NiAl (110), bare, reaction Ru(EtCp)2 → C14H17Ru* + H* (by C-H scission; Ru(EtCp)2 = bis(ethylcyclopentadienyl)ruthenium), 0.92 nm² surface unit cell by r2SCAN+rVV10 (remark: crowded by its periodic images) -> C-H distance at the transition state (a bond that the reaction breaks) 1.69 Å, lower bound on the transition state's imaginary frequency 666 cm-1, zero-point correction to the transition-state energy (relative to the separated reactants) -0.21 eV
bare (111) face of copper, reaction Ta(NtBu)(NMe2)3 → C10H26N4Ta* + H* (by C-H scission; Ta(NtBu)(NMe2)3 = (tert-butylimido)tris(dimethylamido)tantalum), 1.48 nm² surface unit cell by r2SCAN+rVV10 -> C-H distance at the transition state (a bond that the reaction breaks) 1.56 Å, lower bound on the transition state's imaginary frequency 728 cm-1, zero-point correction to the transition-state energy (relative to the separated reactants) -0.13 eV